Calculated properties

* CdHg2Zn2S5 [R3m]: PBEsol shear modulus (Hill average) 20.74 GPa, Young's modulus (Hill average) 56.25 GPa, elastic constant C11 88.74 GPa, elastic constant C12 49.74 GPa, elastic constant C13 48.03 GPa
* trigonal ULi₄Cs₂O₆ [P3̄m1, #164]: TASK theoretical band gap 2.73 eV
* PdRu5Ge3 [Amm2]: HSE06 volume 14.2 Å³/atom
* hexagonal Pb₃ZnLa₅ [P6₃/mcm, #193], (0001)-plane biaxial strain: +1.6%, cell clamped out of plane: HSE06 theoretical band gap 0.00 eV
* USb2 [P4/nmm]: r²SCAN net moment 0.00 μB/atom
* monoclinic Ni₃Fe₄Pt [C2, #5], +4.5% [100] uniaxial strain, lateral dimensions fixed: PBEsol density of states within about 0.2 eV of the Fermi level 0.961 states/eV per atom, spin polarisation near the Fermi level -61.08 %, largest spin moment on one atom 2.745 μB, energy relative to the unstrained cell 24.23 meV/atom, uniaxial stress, positive in tension 13.70 GPa
* tetragonal TaHfGe [P4/nmm, #129]: PET-OMat-S (machine-learned potential) (remark: without LO-TO splitting) top optical phonon 236 cm-1
* monoclinic CoSr₂B₂O₆ [C2/m, #12]: HSE06 largest spin moment on one atom 2.744 μB